{"formula": "La3BeSbS7", "sg": "P6_3", "xc": "r²SCAN", "average volume per atom [Å³ per atom]": 24.0}
{"formula": "Nb2MnRu3 intermetallic", "sg": "P6_3/mmc", "xc": "r²SCAN", "average volume per atom [Å³ per atom]": 15.1}
{"formula": "YMgSn", "sg": "Pnma", "xc": "r²SCAN", "average volume per atom [Å³ per atom]": 25.4}
{"formula": "sodium scandium osmium oxide Na2ScOsO6", "sg": "C2/m", "xc": "r²SCAN", "average volume per atom [Å³ per atom]": 11.6}
{"formula": "magnesium gallium fluoride MgGaF5", "sg": "C222_1", "xc": "r²SCAN", "average volume per atom [Å³ per atom]": 11.0}
{"formula": "LaMoO4F", "sg": "P2_1/c", "xc": "r²SCAN", "average volume per atom [Å³ per atom]": 16.0}
{"formula": "NiRh2Zn8 intermetallic", "sg": "Immm", "xc": "r²SCAN", "average volume per atom [Å³ per atom]": 13.6}
{"formula": "Rb6CuSi2O8", "sg": "P-1", "xc": "r²SCAN", "average volume per atom [Å³ per atom]": 19.0}
{"formula": "KCe2CuS5", "sg": "I4/mcm", "xc": "r²SCAN", "average volume per atom [Å³ per atom]": 22.3}
{"formula": "barium tantalum arsenide BaTa2As2", "sg": "I4/mmm", "xc": "r²SCAN", "average volume per atom [Å³ per atom]": 23.4}
{"formula": "Ca2AgNi2V3O12", "sg": "I4_1/acd", "xc": "r²SCAN+U", "average volume per atom [Å³ per atom]": 11.9}
{"formula": "C14H11Br2N", "sg": "P2_1", "xc": "r²SCAN+rVV10", "average volume per atom [Å³ per atom]": 10.6}
{"formula": "sodium silver europium fluoride NaAg2EuF8", "sg": "I422", "xc": "r²SCAN", "average volume per atom [Å³ per atom]": 13.8}
{"formula": "C9H15N9OZn", "sg": "Cc", "xc": "r²SCAN+rVV10", "average volume per atom [Å³ per atom]": 9.3}
{"formula": "La2NiAu", "sg": "Pmc21", "xc": "r²SCAN", "average volume per atom [Å³ per atom]": 25.3}
{"formula": "La3Ru2Ga7 intermetallic", "sg": "Cmmm", "xc": "r²SCAN", "average volume per atom [Å³ per atom]": 21.7}
{"formula": "Sc3MgAu2", "sg": "Pmc21", "xc": "r²SCAN", "average volume per atom [Å³ per atom]": 20.8}
{"formula": "Mg3Ag4 intermetallic", "sg": "R-3", "xc": "r²SCAN", "average volume per atom [Å³ per atom]": 17.9}
{"formula": "MoCo2Rh intermetallic", "sg": "Amm2", "xc": "r²SCAN", "average volume per atom [Å³ per atom]": 12.6}
{"formula": "Ga5As3S3", "sg": "Pmm2", "xc": "r²SCAN", "average volume per atom [Å³ per atom]": 22.9}
{"formula": "Y5AuSn3 intermetallic", "sg": "P6_3/mcm", "xc": "r²SCAN", "average volume per atom [Å³ per atom]": 27.0}
{"formula": "Sr8PdAu2 intermetallic", "sg": "C2/m", "xc": "r²SCAN", "average volume per atom [Å³ per atom]": 42.2}
{"formula": "Ca2InBiAs", "sg": "P21/m", "xc": "r²SCAN+rVV10", "average volume per atom [Å³ per atom]": 28.1}
{"formula": "sodium cobalt plutonium nitride NaCoPu2N4", "sg": "Cmcm", "xc": "r²SCAN", "average volume per atom [Å³ per atom]": 14.9}
{"formula": "YIrIn2 intermetallic", "sg": "Cmcm", "xc": "r²SCAN", "average volume per atom [Å³ per atom]": 21.8}
{"formula": "thallium holmium indium iodide Tl2HoInI6", "sg": "R3", "xc": "r²SCAN+rVV10", "average volume per atom [Å³ per atom]": 44.1}
{"formula": "MgSn3", "sg": "Pm-3m", "xc": "r²SCAN", "average volume per atom [Å³ per atom]": 25.5}
{"formula": "scandium iron silicide Sc3Fe4Si4", "sg": "Immm", "xc": "r²SCAN", "average volume per atom [Å³ per atom]": 14.9}
{"formula": "NiRhIr4 intermetallic", "sg": "P4/mmm", "xc": "r²SCAN", "average volume per atom [Å³ per atom]": 13.5}
{"formula": "sodium scandium neptunium sulfide Na3Sc2NpS6", "sg": "C2/m", "xc": "r²SCAN", "average volume per atom [Å³ per atom]": 21.5}
{"formula": "lanthanum gallium aluminum sulfide LaGa2AlS6", "sg": "C2/c", "xc": "r²SCAN", "average volume per atom [Å³ per atom]": 23.5}
{"formula": "barium copper selenide BaCu3Se3", "sg": "Pm-3n", "xc": "r²SCAN", "average volume per atom [Å³ per atom]": 22.2}